Calculated properties

With DFT-r2SCAN, we obtain for Sn_As (site 3 of 3) in ordered AlP0.5As0.5 (Cm, #8) (8.33% Sn substitution) (remark: doubtful) a M_tot per cell of 1 μB.
Calculations on a neutral Ce vacancy in CeZrO2S2 (R3m) (24-atom cell, from the pure elements) with PBE+D3(BJ) yield a defect formation energy of 6.71 eV.
Calculations on Au_Ag in anti-CdI2-type Ag2F (sublattice concentration 1/18) with DFT-r2SCAN yield an electronic DOS in a window of about ±0.4 eV centered on the Fermi energy of 0.110 states/eV per atom.
Calculations on a neutral Sr vacancy in cubic SrTiO3 (Pm-3m) (40-atom cell, from the pure elements) with vdW-DF-cx (remark: doubtful: it includes the strain energy of another functional's geometry) yield a defect formation energy of 9.13 eV.
Calculations on ordered Mg0.8Zn0.2O (I4/m, #87) with DFT-PBEsol yield an a-axis length of 6.678 angstrom and a cell parameter along the c axis of 4.221 angstrom.
With DFT-PBEsol, we obtain for InBN2 (P-4m2) a highest phonon frequency at q = 0 for the cell used in the calculation of 881.1 cm-1.
Calculations on platinum nickel germanide (PtNiGe2) (P21/m, #11) with PBE+rVV10L (remark: doubtful: it includes the strain energy of another functional's geometry) yield a ΔHf of -0.41 eV atom⁻¹.
With DFT (LDA), we obtain for yttrium copper arsenide (YCuAs2) (P4/nmm, #129) an electronic DOS in a window of about ±0.4 eV centered on the Fermi energy of 0.250 states/eV per atom.
Calculations on SnSi2Ge3 (P3m1, #156) with MACE-MPA-0 (machine-learned potential) yield a shear modulus (VRH average) of 31.80 GPa, a modulus of elasticity (Hill average) of 82.68 GPa, a stiffness matrix element C11 of 112.1 GPa, a stiffness matrix element C12 of 44.50 GPa, a stiffness matrix element C13 of 43.93 GPa and a stiffness matrix element C33 of 133.0 GPa.
With SevenNet-l3i5+D3(BJ) (machine-learned potential), we obtain for scandium indium gallium oxide (Sc2InGaO6) (R3, #146) an aggregate shear-wave velocity VS of 3.623 km s⁻¹ and a Debye temperature from elastic constants of 534.1 K.
With DFT-PBE, we obtain for the Tl-Ga-Al compound TlGa3Al4 (R-3m, #166) (remark: doubtful: it includes the strain energy of another functional's geometry) a ΔHf of 0.15 eV atom⁻¹.
With DFT-PBE, we obtain for a (010)-oriented surface of Au-In-Bi compound Au3In2Bi (C2/m, #12) (10.8-Å-thick slab) a surface energy γ of 0.22 J m⁻².
With DFT-PBE, we obtain for titanium zirconium tin sulfide (TiZr2SnS8) (C2/m, #12) (remark: doubtful: it includes the strain energy of another functional's geometry) a ΔH_mix relative to TiSn3S8 (R-3m) and TiZr3S8 (R-3m) of 30.80 meV atom⁻¹.
With DFT-PBEsol, we obtain for V_Y (q = 0) in Y-Th compound YTh3 (Pm-3m, #221) (cell size N_atoms = 32) an electronic DOS in a window of about ±0.4 eV centered on the Fermi energy of 1.632 states/eV per atom.
With PBE+D3(BJ), we obtain for Cd_Na (4-fold site) in sodium lead oxide (Na6PbO5) (I4mm, #107) (16.7% Cd substitution) (remark: doubtful) a M_tot per cell of 0.348 μB and a maximum spin magnetic moment on a single atom of 0.055 μB.
With DFT-r2SCAN, we obtain for Mo_W (q = 0) in ordered W0.5Mo0.5O3 (P4mm, #99) (cell size N_atoms = 32) an average outward displacement of the defect's nearest neighbors of -0.009 angstrom and a maximum atomic displacement in the host lattice of 0.017 angstrom.